germanium tetraiodide (P-43m), at the lattice parameters of SnI₄ / r2SCAN+D3(BJ) (remark: without LO-TO splitting) / highest zone-center phonon frequency: 246 cm⁻¹
In₆AlSb₇ (R3), under biaxial strain of -3.6% in the (0001) plane / PBE (remark: doubtful) / energy relative to the unstrained cell: 25.40 meV/atom
Sn3GeSi2N8 (Pm), +0.5% biaxial strain in the (100) plane / SevenNet-l3i5+D3(BJ) (machine-learned potential) / energy relative to the unstrained cell: 0.347 meV/atom / mean in-plane stress, positive in tension: 0.792 GPa
ordered Mg₀.₂₅Cd₀.₂₅Zn₀.₅O (Amm2) / TPSS (remark: doubtful: it includes the strain energy of another functional's geometry) / energy relative to the Pm order: -0.814 meV/atom
KAg₃Li₄S₄ (P-43m) / PBEsol (remark: doubtful: the cell is unstable against strain in DFT) / elastic constant C11: 79.20 GPa / elastic constant C12: 40.75 GPa / elastic constant C44: -2.13 GPa
ordered In₀.₇₅Al₀.₂₅P (Cm) / PBE / volume: 25 Å³ per atom
CoNiCu (P3m1) / LDA (remark: doubtful: it includes the strain energy of another functional's geometry) / formation energy: 0.1 eV per atom
IGZO (R3m) / MACE-MPA-0 (machine-learned potential) / formation energy: -1.8 eV per atom
ZnCd3S4 (P1) / r²SCAN / volume: 24 Å³ per atom
PbSnO₂ (Cmc2₁), P = 3 GPa / PBE+rVV10L (remark: doubtful) / hole mass (harmonic mean over directions): 1.918 m_e
Na₃Fe₃TeO₈ (C2/m) / PBE+U / largest spin moment on one atom: 4.300 μB
HfTa2Ge6 (C222), -1% biaxial strain in the (100) plane / PET-MAD-S 1.6 (machine-learned potential) / energy relative to the unstrained cell: 3.752 meV/atom / mean in-plane stress, positive in tension: -3.694 GPa
PbSc₂B₂O₇ (R32) / r²SCAN / formation energy: -2.8 eV per atom
LiCl (P63mc) / PBE+D3(BJ) / calculated band gap: 6.0 eV [measured: LiCl (Fm-3m): band gap = 9.5 eV (approximate, exciton absorption not clearly separated, optical absorption)]
Ruddlesden-Popper barium orthostannate, +3% biaxial strain in (110), no Poisson relaxation / MACE-MPA-0 (machine-learned potential) / energy relative to the unstrained cell: 20.10 meV/atom / mean in-plane stress, positive in tension: 5.620 GPa
ordered Sn₀.₂₅Ge₀.₂₅Si₀.₅O₂ (P2/m), +2% uniaxial deformation along [010] / PBE (remark: without LO-TO splitting) / highest zone-center phonon frequency: 863 cm⁻¹